formula, theory, remark, "dTS(ad–Al), shortest, lowest-barrier hop [angstrom]", "adatom height at the transition state of the easiest hop, relative to the clean surface's outermost atom [angstrom]", "adatom local spin magnetic moment, magnitude, by Hirshfeld analysis at the saddle of the minimum-barrier hop [μ_B]"
"lone Co adatom on the Zr-alloyed Al(111) surface, with Zr in 25% of top-layer sites", r²SCAN+rVV10, functionals disagree on its spin; the added element's arrangement is assumed, 2.39, 1.65, 1.89